DFT results

Within r2SCAN, RbTiO3 [#12] is found to have a magnetic moment per atom of 0.00 μB per atom.

ilmenite-type CaPbO3 was studied in the study of doping limits (r2SCAN, against HSE06's band edges), where its p-type pinning level E_pin − E_VBM equals 1.80 eV and its n-type Fermi-level pinning position below the conduction band edge equals -0.31 eV.

Within r2SCAN+rVV10, Ba3Ir4Ge16(114) surface [#139] is found to have a surface energy γ of 1.00 J m⁻².

Within r2SCAN, Ac2CuO4 [#57] is found to have a shear modulus of 60 GPa and a Young's modulus of 155 GPa.

Within HSE06, MgMoN2 [P63/mmc] is found to have a calculated minimum direct band gap of 2.38 eV and a calculated SOC-corrected band gap of 1.26 eV.

The (11-20) surface of Zr3Ir3GaSi2 [P-62m] was studied in PBEsol, where its surface energy γ equals 2.35 J m⁻².

Within r2SCAN, B33 ZrPt(111) surface is found to have a surface energy γ of 1.63 J m⁻².

CsSc2ThTe2(0001) surface [#164] was studied in r2SCAN, where its surface energy γ equals 0.32 J m⁻².